{"compound": "bixbyite In₂O₃", "system": "(N_{O} + Zn_{In}) complex, charge +3, spin 1/2, on the In site with 6 O at a mean 2.19 Å, about C1 symmetry, nucleus: In with 6 O at 2.12 to 2.31 Å, 3.39 Å from the atom with the most spin", "method": "DD-PBE0 on HSE06 geometries", "remark": "the isotropic part lacks core polarization", "isotropic part of the ¹¹⁵In hyperfine interaction [MHz]": 44.0, "anisotropic ¹¹⁵In hyperfine interaction constant b (A∥ = a + 2b) [MHz]": 4.89}
{"compound": "rutile SnO₂", "system": "(Al_{Sn} + In_{Sn}) complex, charge -1, spin 1/2, about Cs symmetry, nucleus: In with 6 O at 2.11 to 2.31 Å, part of the defect, 2.31 Å from the atom with the most spin", "method": "HSE06", "remark": "the isotropic part lacks core polarization", "isotropic part of the ¹¹⁵In hyperfine interaction [MHz]": -50.4, "anisotropic ¹¹⁵In hyperfine interaction constant b (A∥ = a + 2b) [MHz]": -2.06}
{"compound": "beta-Ga2O3", "space_group": "C2/m", "system": "In on Ga's site next to Zn on Ga's site, charge 0, spin 1/2, on the Ga site with 4 O at a mean 1.84 Å and the Ga site with 6 O at a mean 2.00 Å, about Cs symmetry, nucleus: In with 6 O at 2.07 to 2.20 Å, part of the defect, 3.7 Å from the atom with the most spin", "method": "PBEsol on HSE06 geometries", "remark": "the isotropic part lacks core polarization", "isotropic part of the ¹¹⁵In hyperfine interaction [MHz]": -15.9, "anisotropic ¹¹⁵In hyperfine interaction constant b (A∥ = a + 2b) [MHz]": -0.72}
{"compound": "monoclinic HfO2", "space_group": "P21/c", "system": "In on Hf's site next to La on Hf's site, charge -1, spin 1/2, about C1 symmetry, nucleus: In with 6 O at 2.08 to 2.26 Å, part of the defect, 2.69 Å from the atom with the most spin", "method": "HSE06", "remark": "this charge is never the stable one; the isotropic part lacks core polarization", "isotropic part of the ¹¹⁵In hyperfine interaction [MHz]": -75.8, "anisotropic ¹¹⁵In hyperfine interaction constant b (A∥ = a + 2b) [MHz]": -2.25}
{"compound": "InP", "system": "(Cd_{In} + Cd_{In}) complex, charge -1, spin 1/2, about C2v symmetry, nucleus: In with 4 P at 2.55 to 2.56 Å, 10.54 Å from the atom with the most spin, mean of 2 alike", "method": "DD-PBE0 on HSE06 geometries", "remark": "probably depends on the cell's size; rough, as it's sensitive to the k-mesh; the isotropic part lacks core polarization", "isotropic part of the ¹¹⁵In hyperfine interaction [MHz]": -18.1, "anisotropic ¹¹⁵In hyperfine interaction constant b (A∥ = a + 2b) [MHz]": 2.08}
{"compound": "InGaZnO₄", "space_group": "No. 10", "system": "Nᵢ defect, Ga and Zn ordered in rows, charge 0, spin 1/2, about Cs symmetry, nucleus: In with 5 O at 2.16 to 2.19 Å and 1 N at 2.18 Å, 2.18 Å from the atom with the most spin", "method": "PBEsol on HSE06 geometries", "remark": "the isotropic part lacks core polarization", "isotropic part of the ¹¹⁵In hyperfine interaction [MHz]": -136, "anisotropic ¹¹⁵In hyperfine interaction constant b (A∥ = a + 2b) [MHz]": -2.68}
{"compound": "diamond cubic Si", "space_group": "Fd-3m", "system": "Au on Si's site next to In on Si's site, charge -1, spin 1/2, about Cs symmetry, nucleus: In with 3 Si at 2.53 to 2.54 Å and 1 Au at 2.74 Å, part of the defect, 3.84 Å from the atom with the most spin", "method": "r2SCAN on HSE06 geometries", "remark": "the isotropic part lacks core polarization; in a test radical the isotropic part was over 25% off the all-electron value", "isotropic part of the ¹¹⁵In hyperfine interaction [MHz]": -51.0, "anisotropic ¹¹⁵In hyperfine interaction constant b (A∥ = a + 2b) [MHz]": 6.20}
{"compound": "GaN", "system": "(In_{Ga} + Mn_{Ga}) complex, charge -1, spin 5/2, about Cs symmetry, nucleus: In with 4 N at 2.08 to 2.11 Å, part of the defect, 3.21 Å from the atom with the most spin", "method": "PBEsol on HSE06 geometries", "remark": "the isotropic part lacks core polarization", "isotropic part of the ¹¹⁵In hyperfine interaction [MHz]": 13.9, "anisotropic ¹¹⁵In hyperfine interaction constant b (A∥ = a + 2b) [MHz]": 0.80}